DD-RSH-CAM predicts that an interstitial tungsten atom in rhombohedral LaAlO<sub>3</sub> (remark: a lower state may be missing; the guest may have taken a host atom's site; this method missed its lab check on levels) has a photoluminescence linewidth at 300 K for recombination of a valence-band hole with the defect in charge state +4 of 0.76 eV.
HSE06 gives interstitial B in YAl3N4 in Cm (an ordered alloy) (remark: a lower state may be missing; the guest may have taken a host atom's site; a charge may not be stable; this method missed its lab check on levels) a photoluminescence linewidth at 300 K for recombination of a valence-band hole with the defect in charge state +2 of 0.57 eV.
HSE06 predicts that a potassium-on-zinc substitution in orthorhombic MgZnO<sub>2</sub> in Pmc2<sub>1</sub>, No. 26 (alloy with ordered site occupancies) (remark: not checked against measurements) has an emission bandwidth at 300 K for electron capture by a center of charge 0 of 0.63 eV.
HSE06 predicts that a ruthenium-on-aluminum substitution in cubic Ga<sub>3</sub>AlP<sub>4</sub> in P-43m, No. 215 (alloy with ordered site occupancies) has an emission bandwidth at 300 K for electron capture by a center of charge +1 of 0.27 eV.
DD-RSH-CAM gives a vanadium-on-boron substitution in monoclinic Al<sub>7</sub>BN<sub>8</sub> in Cm, No. 8 (alloy with ordered site occupancies) (remark: this method missed its lab check on levels) an emission bandwidth at 300 K for electron capture by a center of charge +1 of 0.74 eV.
DD-RSH-CAM gives Mo on Mg's site in MgZnSe2 in P-4m2 (an ordered alloy) a photoluminescence linewidth at 300 K for recombination of a valence-band hole with the defect in charge state 0 of 0.37 eV.
DD-RSH-CAM predicts that an interstitial lithium atom in tetragonal BaTiO<sub>3</sub> in P4mm, No. 99 (remark: the perfect host is probably unstable at 0 K; a lower state may be missing; this method missed its lab check on levels) has a photoluminescence linewidth at 300 K for recombination of a valence-band hole with the defect in charge state 0 of 0.64 eV.
DD-RSH-CAM gives a tin-on-cadmium substitution in cubic Mg<sub>3</sub>CdTe<sub>4</sub> in P-43m, No. 215 (alloy with ordered site occupancies) an emission bandwidth at 300 K for electron capture by a center of charge +1 of 0.37 eV.
HSE06 predicts that a carbon-on-aluminum substitution in cubic GaAl<sub>3</sub>P<sub>4</sub> in P-43m, No. 215 (alloy with ordered site occupancies) (remark: a charge may not be stable; this method missed its lab check on levels) has a photoluminescence linewidth at 300 K for recombination of a valence-band hole with the defect in charge state 0 of 0.54 eV.
HSE06 gives a nitrogen-on-sulfur substitution in zinc-blende ZnS in F-43m, No. 216 (remark: not converged with the cell's size; a lower state may be missing; not checked against measurements) an emission bandwidth at 300 K for electron capture by a center of charge 0 of 0.40 eV.
DD-RSH-CAM predicts that Cd on Al's site in Al8SbAs7 in F-43m (an ordered alloy, on the 16e site with 3 As + 1 Sb neighbours at a mean 2.49 Å) (remark: this method missed its lab check on levels) has an emission bandwidth at 300 K for electron capture by a center of charge 0 of 0.25 eV.